Calculated properties

compound; case; functional; remark; initial-state O 1s binding-energy shift (relative to its element's mean in the defect-free film) [eV]; initial-state O 1s binding-energy shift (relative to the same atom without the defect) [eV]
amorphous In-Ga oxide (In:Ga = 1:5); "O atom (bonded to 3 Ga; 2.80 Å from the defect) at an O vacancy (charge 0; the missing O was bonded to 3 Ga; nearest metals Ga at 1.5 Å, Ga at 1.7 Å, Ga at 1.9 Å, Ga at 3.6 Å and Ga at 3.6 Å)"; DFT-r2SCAN; "not checked against measurements; a learned potential made the glass; with the core hole its sign may differ"; 0.34; -0.33
amorphous InGaZnO4 of low density (5.24 g/cm³); "O atom (bonded to 2 In and 2 Zn; 3.98 Å from the defect) at an O vacancy with one H 3.1 Å away (charge -1; as H on metal; the missing O was bonded to 1 In, 2 Ga and 1 Zn; the metals nearest to the vacant site are Zn at 1.6 Å, In at 2.0 Å, Ga at 2.3 Å, In at 3.2 Å and Ga at 3.4 Å)"; DFT-r2SCAN; "not checked against measurements; a learned potential made the glass; it may ionize in a larger cell; metals trap two of the electrons, and in HSE06 such forms are almost never as stable as charge +1; without the cell's charged background, about 0.2 eV higher per unit of positive charge; with the core hole its sign may differ"; -0.35; -0.46
amorphous In-Ga-Zn oxide (In:Ga:Zn = 2:3:1); "O atom (bonded to 1 In, 1 Ga and 2 Zn; 2.94 Å from the defect) at an O vacancy holding one H (charge -1; as H on metal; the missing O was bonded to 1 In, 2 Ga and 1 Zn; nearest metals In at 1.6 Å, Ga at 2.0 Å, Ga at 2.1 Å, Zn at 2.7 Å and Ga at 3.5 Å)"; DFT-r2SCAN; "not checked against measurements; a learned potential made the glass; it may ionize in a larger cell; metals trap two of the electrons, and in HSE06 such forms are almost never as stable as charge +1; without the cell's charged background, about 0.2 eV higher per unit of positive charge; with the core hole its sign may differ"; -0.23; -0.10
amorphous Ga-Zn mixed oxide with a molar Ga-to-Zn ratio of 2:1; "O atom (bonded to 2 Ga and 1 Zn; 3.91 Å from the defect) at an O vacancy (charge +2; the missing O was bonded to 2 Ga and 1 Zn; nearest metals Ga at 1.9 Å, Ga at 2.0 Å, Zn at 2.0 Å, Zn at 3.2 Å and Ga at 3.3 Å)"; DFT-r2SCAN; "not checked against measurements; a learned potential made the glass; includes a lasting rearrangement of the glass; without the cell's charged background, about 0.2 eV higher per unit of positive charge; with the core hole its sign may differ"; -0.48; 0.03
a-InGaZnO (In:Ga:Zn = 1:1:2); "O atom (bonded to 2 Ga and 1 Zn; 3.08 Å from the defect) at interstitial H (charge -1; as H on metal; nearest metals Zn at 1.7 Å, Ga at 1.7 Å, Zn at 2.6 Å, Ga at 3.2 Å and In at 3.3 Å)"; DFT-r2SCAN; "not checked against measurements; a learned potential made the glass; usually not the lowest form at this charge; includes a lasting rearrangement of the glass; without the cell's charged background, about 0.2 eV higher per unit of positive charge; with the core hole its sign may differ"; 0.09; 0.06
a-InGaZnO (In:Ga:Zn = 3:1:1); "O atom (bonded to 4 In; 2.91 Å from the defect) at an O vacancy with one H 3.9 Å away (charge +1; as H on metal; the missing O was bonded to 1 In and 3 Zn; the metals nearest to the vacant site are Zn at 2.0 Å, Zn at 2.1 Å, Zn at 2.4 Å, In at 2.5 Å and In at 3.0 Å)"; DFT-r2SCAN; "not checked against measurements; a learned potential made the glass; without the cell's charged background, about 0.2 eV higher per unit of positive charge; with the core hole its sign may differ"; 0.54; 0.04
amorphous In-Zn oxide (In:Zn = 1:5); "O atom (bonded to 3 In and 1 Zn; 3.20 Å from the defect) at an O vacancy (charge 0; the missing O was bonded to 1 In and 3 Zn; nearest metals Zn at 1.7 Å, Zn at 1.7 Å, Zn at 1.7 Å, In at 2.5 Å and In at 3.4 Å)"; DFT-r2SCAN; "not checked against measurements; a learned potential made the glass; with the core hole its sign may differ"; 0.59; 0.08
In₂O₃ in the amorphous state; "O atom (bonded to 4 In; 3.04 Å from the defect) at an O vacancy (charge 0; the missing O was bonded to 4 In; nearest metals In at 1.9 Å, In at 2.0 Å, In at 2.4 Å, In at 2.5 Å and In at 3.6 Å)"; DFT-r2SCAN; "not checked against measurements; a learned potential made the glass; it may ionize in a larger cell; with the core hole its sign may differ"; -0.09; 0.14
amorphous In-Zn mixed oxide with a molar In-to-Zn ratio of 2:1; "O atom (bonded to 4 In; 2.80 Å from the defect) at an O vacancy with one H 2.7 Å away (charge -1; as H on metal; the missing O was bonded to 3 In and 1 Zn; the metals nearest to the vacant site are In at 1.5 Å, In at 2.1 Å, Zn at 2.2 Å, In at 2.4 Å and In at 3.7 Å)"; DFT-r2SCAN; "not checked against measurements; a learned potential made the glass; it may ionize in a larger cell; metals trap two of the electrons, and in HSE06 such forms are almost never as stable as charge +1; without the cell's charged background, about 0.2 eV higher per unit of positive charge; with the core hole its sign may differ"; 0.39; -0.26
a-InGaZnO (In:Ga:Zn = 3:2:1); "O atom (bonded to 4 In; 3.43 Å from the defect) at an O vacancy (charge 0; the missing O was bonded to 1 In, 1 Ga and 1 Zn; nearest metals In at 1.8 Å, Ga at 2.5 Å, Zn at 2.6 Å, Zn at 2.7 Å and In at 3.3 Å)"; DFT-r2SCAN; "not checked against measurements; a learned potential made the glass; it may ionize in a larger cell; with the core hole its sign may differ"; -0.11; -0.09
amorphous Ga-Zn mixed oxide with a molar Ga-to-Zn ratio of 1:2; "O atom (bonded to 1 Ga and 2 Zn; 2.92 Å from the defect) at an O vacancy holding one H (charge +1; as H on metal; the missing O was bonded to 1 Ga and 2 Zn; nearest metals Ga at 1.8 Å, Zn at 1.9 Å, Zn at 2.6 Å, Zn at 3.4 Å and Ga at 3.4 Å)"; DFT-r2SCAN; "not checked against measurements; a learned potential made the glass; without the cell's charged background, about 0.2 eV higher per unit of positive charge; with the core hole its sign may differ"; 0.13; 0.27
amorphous In-Ga-Zn oxide (In:Ga:Zn = 1:3:2); "O atom (bonded to 2 Ga and 1 Zn; to 1 In, 2 Ga and 1 Zn without the defect; 3.48 Å from the defect) at an O vacancy (charge 0; the missing O was bonded to 2 In, 1 Ga and 1 Zn; nearest metals In at 1.8 Å, Zn at 1.9 Å, In at 2.3 Å, Zn at 3.2 Å and Ga at 3.2 Å)"; DFT-r2SCAN; "not checked against measurements; a learned potential made the glass; includes a lasting rearrangement of the glass; with the core hole its sign may differ"; -0.03; 0.00
amorphous In-Ga oxide (In:Ga = 1:1); "O atom (neighbours In at 2.04 Å (which has 5 O), In at 2.07 Å (5 O), In at 2.10 Å (5 O); 2.58 Å from the defect) at an O vacancy (charge +2; the missing O was bonded to 3 In and 1 Ga; nearest metals In at 2.4 Å, In at 2.5 Å, Ga at 2.7 Å, In at 2.7 Å and Ga at 3.2 Å)"; DFT-r2SCAN; "not checked against measurements; a learned potential made the glass; the structure isn't a minimum in HSE06; without the cell's charged background, about 0.2 eV higher per unit of positive charge; with the core hole its sign may differ"; -0.07; 0.65
a-InGaZnO (In:Ga:Zn = 2:1:2); "O atom (bonded to 2 Ga and 1 Zn; 3.03 Å from the defect) at interstitial H (charge -1; as a hydroxyl; nearest metals Ga at 2.3 Å, Ga at 2.5 Å, Ga at 2.6 Å, Zn at 2.6 Å and In at 2.6 Å)"; DFT-r2SCAN; "not checked against measurements; a learned potential made the glass; metals trap two of the electrons, and in HSE06 such forms are almost never as stable as charge +1; includes a lasting rearrangement of the glass; without the cell's charged background, about 0.2 eV higher per unit of positive charge; with the core hole its sign may differ"; 0.20; -0.08
amorphous In-Zn mixed oxide with a molar In-to-Zn ratio of 1:2; "O atom (of a hydroxyl; neighbours Zn at 1.99 Å (which has 4 O), Zn at 2.14 Å (5 O), In at 2.39 Å (6 O); H at 0.975 Å; 0.97 Å from the defect) at interstitial H (charge -1; as a hydroxyl; nearest metals Zn at 2.4 Å, In at 2.5 Å, Zn at 2.6 Å, In at 2.7 Å and Zn at 2.7 Å)"; DFT-r2SCAN; "not checked against measurements; a learned potential made the glass; it may ionize in a larger cell; metals trap two of the electrons, and in HSE06 such forms are almost never as stable as charge +1; without the cell's charged background, about 0.2 eV higher per unit of positive charge; with the core hole its sign may differ"; 0.78; 0.81
amorphous Ga-Zn mixed oxide with a molar Ga-to-Zn ratio of 1:5; "O atom (bonded to 4 Zn; 3.11 Å from the defect) at an O vacancy holding one H (charge +1; as H on metal; the missing O was bonded to 1 Ga and 2 Zn; nearest metals Zn at 1.7 Å, Zn at 1.9 Å, Ga at 2.4 Å, Zn at 2.8 Å and Zn at 2.8 Å)"; DFT-r2SCAN; "not checked against measurements; a learned potential made the glass; without the cell's charged background, about 0.2 eV higher per unit of positive charge; with the core hole its sign may differ"; 0.08; 0.15